DFT results

At the r²SCAN level, Gd₃TaO₇ [No. 62] shows a largest sphere-integrated spin magnetic moment of 6.88 Bohr magnetons, an average spin splitting within 1 eV below the valence band maximum of 0.011 eV, an average spin splitting within 1 eV above the conduction band minimum of 0.005 eV and a ΔE (lowest non-altermagnetic order minus lowest altermagnetic order) of -0.2 meV per magnetic atom.
According to r²SCAN, La₃CoIn₃Sn₂ [No. 189] (remark: metallic, and in good metals electrons carry most of the heat) has a bulk modulus divided by modulus of rigidity of 1.52, a longitudinal sound velocity vL of 3.95 km/s, a shear sound velocity of 2.34 km/s, an average sound speed v_avg of 2.59 km/s, a θ_Debye of 258 K and a κph,min of 0.54 W/mK.
According to r²SCAN, La₂Ta₂O₇F₂ [No. 12] has a V/N of 14.3 Å³/atom.
At the r²SCAN+U level, MgTi5O10 [P21/m] shows a net spin moment of 0.00 μ_B/atom.
According to r²SCAN+rVV10, C₁₆H₁₅N₃O₂S [No. 2] has an energy separation between the two highest valence bands of 0.01 eV.
At the r²SCAN level, Lu₄Hf₃O₁₂ [No. 2] shows a single-crystal elastic constant C11 of 292 GPa, a single-crystal elastic constant C12 of 144 GPa, a single-crystal elastic constant C13 of 136 GPa, a single-crystal elastic constant C22 of 317 GPa, a single-crystal elastic constant C23 of 120 GPa and a single-crystal elastic constant C33 of 245 GPa.
According to r²SCAN+U, Pb₂CoWO₆ [No. 12] has a shear modulus of 44.2 GPa, a modulus of elasticity in tension of 121 GPa, a Poisson's ratio ν of 0.37, a density of 9.78 g cm⁻³, a bulk modulus under hydrostatic loading of 149 GPa and a universal anisotropy index A^U of 0.85.
At the r²SCAN+SOC level, KHf₂(PO₄)₃ [No. 167] shows a spin splitting ΔEVB of 0.00 meV, a valence-band linear Rashba/Dresselhaus spin-splitting coefficient of 0.00 eV Å, a CB spin splitting of 0.00 meV and a coefficient α of the linear-in-k spin splitting in the conduction band of 0.00 eV Å.
At the r²SCAN level, MgIn₂Sn₅ [No. 44] shows an indium 5s occupation number per atom of 1.4, an occupied In 5s band centre relative to EF of -4.56 eV, an indium 5p occupation number per atom of 1.8, an occupied In 5p band centre relative to EF of -4.24 eV, a tin 5s occupation number per atom of 1.7 and an occupied Sn 5s band centre relative to EF of -6.60 eV.
According to r²SCAN, MgV₂Rh₃ [No. 123] has an average Mg Bader charge of 1.57 e, an average V Bader charge of 1.17 e and an average Rh Bader charge of -1.30 e.
According to r²SCAN, CaPtCuGa₂ [No. 129] has a DOS at the Fermi level (SOC included) of 0.40 per eV per atom.
According to r²SCAN+U+rVV10, KPbFe2Cl8 [P1] has a largest sphere-integrated spin magnetic moment of 3.90 Bohr magnetons.
According to r²SCAN, Ti₄C₂SbS [No. 187] has a bandwidth of hyperbolic dispersion of 0.00 eV and an avg. Im ε_inter for λ from 800 to 2500 nm of 36.
At the r²SCAN+U level, RaMn2F6 [P-31m] shows a distance between the nearest manganese and fluorine atoms of 2.12 angstrom and a distance between the nearest radium and fluorine atoms of 2.71 angstrom.
According to r²SCAN, Zr₄Ti₃Co₂ [No. 12] has a distance between the nearest titanium and cobalt atoms of 2.37 angstrom, a distance between the nearest zirconium and cobalt atoms of 2.54 angstrom and a distance between the nearest zirconium and titanium atoms of 3.03 angstrom.
At the r²SCAN level, RhGa2 [Pnma] (remark: metallic, and in good metals electrons carry most of the heat) shows a bulk modulus divided by modulus of rigidity of 1.80, a longitudinal sound velocity vL of 5.22 km/s, a shear sound velocity of 2.95 km/s, an average sound speed v_avg of 3.28 km/s, a θ_Debye of 397 K and a κph,min of 1.0 W/mK.
According to r²SCAN, MgPd₃In₃ [No. 166] has a distance between the nearest palladium and indium atoms of 2.77 angstrom and a distance between the nearest magnesium and palladium atoms of 2.79 angstrom.
At the r²SCAN+rVV10 shifted to the HSE06 gap level, C4H4N6O2 [P21/c] shows a static index of refraction (electronic only) of 1.82, a clamped-ion dielectric permittivity ε(∞) of 3.32, a n(589 nm) of 1.88, a Δn (long-wavelength limit) of 0.367, a double refraction for 589 nm light of 0.423 and a direct absorption edge (α = 1 μm⁻¹) of 2.79 eV.
At the r²SCAN+U level, Ba₂Cu₂RuO₆ [No. 8] shows a distance between the nearest copper and oxygen atoms of 1.85 angstrom, a distance between the nearest ruthenium and oxygen atoms of 1.91 angstrom and a distance between the nearest barium and oxygen atoms of 2.66 angstrom.
At the r²SCAN level, HfAsS [Immm] shows a single-crystal elastic constant C11 of 192 GPa, a single-crystal elastic constant C12 of 38.4 GPa, a single-crystal elastic constant C13 of 71.2 GPa, a single-crystal elastic constant C22 of 311 GPa, a single-crystal elastic constant C23 of 49.7 GPa and a single-crystal elastic constant C33 of 208 GPa.
According to r²SCAN+rVV10 shifted to the HSE06 gap, Cs₂Li₂PaS₄ [No. 12] has a theoretical onset–gap separation (E_onset − E_gap) of 0.38 eV, a direct absorption edge (α = 10 μm⁻¹) of 4.81 eV, an absorption coefficient at 589 nm from direct transitions of 0.36 per μm and an ideal solar cell efficiency for a 0.5 μm thick absorber with direct absorption only of 8.2 %.
At the r²SCAN+SOC level, HfNi15 [P4/mmm] shows an orbital moment of Hf for c-axis magnetisation of -0.002 Bohr magnetons and a hafnium orbital moment m_orb for S ∥ a of -0.004 Bohr magnetons.
At the r²SCAN level, Ni4AuSe8 [F-43m] shows an absorptive part of the interband relative permittivity at 3 eV of 9.2 and an absorptive part of the interband relative permittivity at 5 eV of 3.6.
According to r²SCAN+U, Fe₂MoO₄ [No. 12] has a conduction-band effective mass at 8° from [101̄] of 5.6 m_0, an electron effective mass along b of 7.4 m_0 and a conduction-band effective mass at 28° from [101] of 12 m_0.